Computed values

We ran r²SCAN on CaLa2Rh2 in P4/mbm and found that its mean net atomic charge of Ca from Bader analysis is 1.00 e, its mean net atomic charge of La from Bader analysis is 1.21 e and its mean net atomic charge of Rh from Bader analysis is -1.71 e.